Simulation summary

gaseous BO2, name: boron dioxide by binary-encounter-Bethe (BEB) theory on G0W0 levels//ωB97X-D3(BJ) (remark: not checked against measurements) => total electron-impact ionization cross section at 15 eV 0.0998 Å², total electron-impact ionization cross section at 20 eV 0.896 Å², total electron-impact ionization cross section at 30 eV 2.30 Å², total electron-impact ionization cross section at 50 eV 3.73 Å², total electron-impact ionization cross section at 70 eV 4.25 Å², total electron-impact ionization cross section at 100 eV 4.40 Å²
gaseous TiF3Cl, name: chlorotrifluorotitanium by binary-encounter-Bethe (BEB) theory on G0W0 levels//ωB97X-D3(BJ) (remark: not checked against measurements) => total electron-impact ionization cross section at 15 eV 0.391 Å², total electron-impact ionization cross section at 20 eV 2.14 Å², total electron-impact ionization cross section at 30 eV 5.19 Å², total electron-impact ionization cross section at 50 eV 8.13 Å², total electron-impact ionization cross section at 70 eV 9.23 Å², total electron-impact ionization cross section at 100 eV 9.59 Å²
gaseous SO2H2, name: dihydridodioxosulfur by binary-encounter-Bethe (BEB) theory on G0W0 levels//ωB97X-D3(BJ) (remark: not checked against measurements) => total electron-impact ionization cross section at 15 eV 0.441 Å², total electron-impact ionization cross section at 20 eV 1.59 Å², total electron-impact ionization cross section at 30 eV 3.69 Å², total electron-impact ionization cross section at 50 eV 5.76 Å², total electron-impact ionization cross section at 70 eV 6.44 Å², total electron-impact ionization cross section at 100 eV 6.56 Å²
gaseous TeO3, name: tellurium trioxide by binary-encounter-Bethe (BEB) theory on Hartree-Fock orbitals with an ωB97M-V threshold (remark: not checked against measurements) => total electron-impact ionization cross section at 15 eV 0.243 Å², total electron-impact ionization cross section at 20 eV 1.56 Å²
gaseous SeOF4, name: tetrafluorooxoselenium by binary-encounter-Bethe (BEB) theory on G0W0 levels//ωB97X-D3(BJ) (remark: not checked against measurements) => total electron-impact ionization cross section at 15 eV 0.0930 Å², total electron-impact ionization cross section at 20 eV 1.05 Å², total electron-impact ionization cross section at 30 eV 3.70 Å², total electron-impact ionization cross section at 50 eV 6.76 Å², total electron-impact ionization cross section at 70 eV 8.10 Å², total electron-impact ionization cross section at 100 eV 8.74 Å²
gaseous BMeF2, name: difluoro(methyl)borane by binary-encounter-Bethe (BEB) theory on G0W0 levels//ωB97X-D3(BJ) (remark: not checked against measurements) => total electron-impact ionization cross section at 15 eV 0.100 Å², total electron-impact ionization cross section at 20 eV 1.15 Å², total electron-impact ionization cross section at 30 eV 3.34 Å², total electron-impact ionization cross section at 50 eV 5.56 Å², total electron-impact ionization cross section at 70 eV 6.37 Å², total electron-impact ionization cross section at 100 eV 6.62 Å²
gaseous MoF4Cl2, name: dichlorotetrafluoromolybdenum by binary-encounter-Bethe (BEB) theory on G0W0 levels//ωB97X-D3(BJ) (remark: not checked against measurements) => total electron-impact ionization cross section at 15 eV 0.839 Å², total electron-impact ionization cross section at 20 eV 3.62 Å², total electron-impact ionization cross section at 30 eV 8.43 Å², total electron-impact ionization cross section at 50 eV 13.0 Å², total electron-impact ionization cross section at 70 eV 14.6 Å², total electron-impact ionization cross section at 100 eV 15.0 Å²
gaseous NO3, name: the neutral radical of the nitrato ligand by binary-encounter-Bethe (BEB) theory on Hartree-Fock orbitals with an ωB97M-V threshold (remark: not checked against measurements; its ionization threshold is unsure) => total electron-impact ionization cross section at 15 eV 0.103 Å²
gaseous BOBr, name: bromooxoboron by binary-encounter-Bethe (BEB) theory on G0W0 levels//ωB97X-D3(BJ) (remark: not checked against measurements) => total electron-impact ionization cross section at 15 eV 0.528 Å², total electron-impact ionization cross section at 20 eV 2.06 Å², total electron-impact ionization cross section at 30 eV 4.23 Å², total electron-impact ionization cross section at 50 eV 6.13 Å², total electron-impact ionization cross section at 70 eV 6.59 Å², total electron-impact ionization cross section at 100 eV 6.48 Å²